According to r2SCAN+rVV10, a wurtzite Ga₀.₆₇Sc₀.₃₃N(0001) thin-film capacitor with its top and bottom Pt(111) electrodes shorted together (8 cation planes thick, ordered alloy with zigzag chains of the rarer cation, fcc Pt strained to fit the film, abrupt single-domain model, at the interface that the polarization points away from) (remark: not checked against measurements) has a 2D density of N(film)···Pt(electrode) close contacts of 10.6 per nm², a shortest contact distance between film N and electrode Pt atoms of 2.07 angstrom, a mean separation of film N and electrode Pt atoms in contact across the interface of 2.09 angstrom, a 2D density of Sc(film)···Pt(electrode) close contacts of 14.1 per nm², a shortest contact distance between film Sc and electrode Pt atoms of 2.67 angstrom and a mean separation of film Sc and electrode Pt atoms in contact across the interface of 3.32 angstrom.

At the r2SCAN+rVV10 level, a wurtzite Al₀.₆₇Sc₀.₃₃N(0001) thin-film capacitor with its top and bottom Pt(111) electrodes shorted together (8 cation planes thick, ordered alloy with zigzag chains of the rarer cation, at -1% biaxial strain, fcc Pt strained to fit the film, abrupt single-domain model, at the interface that the polarization points away from) (remark: not checked against measurements) shows a 2D density of N(film)···Pt(electrode) close contacts of 11.1 per nm², a shortest contact distance between film N and electrode Pt atoms of 2.08 angstrom, a mean separation of film N and electrode Pt atoms in contact across the interface of 2.11 angstrom, a 2D density of Sc(film)···Pt(electrode) close contacts of 14.8 per nm², a shortest contact distance between film Sc and electrode Pt atoms of 2.65 angstrom and a mean separation of film Sc and electrode Pt atoms in contact across the interface of 3.28 angstrom.

According to r2SCAN+rVV10, a shorted capacitor of wurtzite Al0.67Sc0.33N (0001) on Pt(111) and under Al(111) (8 cation planes thick, ordered alloy with zigzag chains of the rarer cation, fcc Pt and fcc Al strained to fit the film, abrupt single-domain model, polarized toward the top interface, at the interface that the polarization points away from) (remark: not checked against measurements) has a 2D density of N(film)···Pt(electrode) close contacts of 10.9 per nm², a shortest contact distance between film N and electrode Pt atoms of 2.09 angstrom, a mean separation of film N and electrode Pt atoms in contact across the interface of 2.13 angstrom, a 2D density of Sc(film)···Pt(electrode) close contacts of 14.5 per nm², a shortest contact distance between film Sc and electrode Pt atoms of 2.66 angstrom and a mean separation of film Sc and electrode Pt atoms in contact across the interface of 3.30 angstrom.